Calculated properties

r2SCAN predicts that an O atom (bonded to 1 Ga and 3 Zn; 3.40 Å from the defect) at an O vacancy holding one H (charge +1; as H on metal; the missing O was bonded to 2 In and 1 Zn; nearest metals Zn at 2.1 Å, In at 2.1 Å, In at 2.1 Å, Ga at 3.0 Å and Zn at 3.5 Å) in InGaZnO4 (amorphous, quench rate = 3 K/ps) (remark: such values missed their lab check; a learned potential made the glass; the sign means little, as η is near 1) has a quadrupole coupling C_Q of ¹⁷O of -3.80 MHz and a field-gradient asymmetry η of 0.95.